[r2SCAN] BaZnSe2O6 [P21/c] (remark: without LO-TO splitting): top optical phonon = 862 cm⁻¹